tetragonal Ho4Si2O7S3 [I4_1/amd]; DFT-r2SCAN; conduction-band effective mass 1.40 m0
AgCuS4 [P2/c]; DFT-r2SCAN; interband absorption edge 0.38 eV; −ε1/ε2 at 633 nm 0.14; solar absorptance of an opaque sample 62 %; light transmittance τv of a 10 nm layer 73 %; width of the photon-energy range with hyperbolic dispersion 0.00 eV; average interband ε₂ between 800 and 2500 nm 21
monoclinic TbSmTl2S4 [P2/m]; r2SCAN+rVV10; conduction-band effective mass 1.00 m0
tetragonal GaCu6Ni [I4/mmm]; DFT-r2SCAN; stiffness coefficient c11 198 GPa; stiffness coefficient c12 162 GPa; stiffness coefficient c13 141 GPa; stiffness coefficient c33 205 GPa; stiffness coefficient c44 78.3 GPa; stiffness coefficient c66 107 GPa
NaPb2ScCl8 [P2/m]; r2SCAN+rVV10; formation enthalpy -1.88 eV/atom
monoclinic Cd2HgS3 [Cc]; r2SCAN+rVV10; stiffness coefficient c44 13.0 GPa; stiffness coefficient c55 13.0 GPa; stiffness coefficient c66 18.1 GPa; stiffness coefficient c15 7.1 GPa; stiffness coefficient c25 -7.3 GPa; stiffness coefficient c35 -0.1 GPa
tetragonal ZnIr3Y2Si4 [P-4m2], Mössbauer signal from 193Ir nuclei; DFT-r2SCAN; site-averaged isomer shift δIS (rel. to Ir metal) 0.95 mm/s
orthorhombic LiFePO4 (lithium iron phosphate) [Pnma]; DFT-HSE06; calculated band gap 4.10 eV
hexagonal V3Pd2TeS6 [P-62m]; DFT-r2SCAN; imaginary part of the dielectric constant due to interband transitions at 3 eV 8.6; imaginary part of the dielectric constant due to interband transitions at 5 eV 11
rhombohedral RuSc3Na4O8 [R-3m]; DFT-r2SCAN; E above hull 27 meV/atom; cohesive energy of the solid 5.49 eV/atom; ρ 4.16 g/cc
monoclinic Zr5MgP6 [C2/m]; DFT-r2SCAN; imaginary part of the dielectric constant due to interband transitions at 3 eV 12; imaginary part of the dielectric constant due to interband transitions at 5 eV 10
rhombohedral Zn7Ni2La3 [R-3m]; DFT-r2SCAN; CIELAB lightness 84; a* value -2; b* value 3; chroma in the CIE L*a*b* colour space 3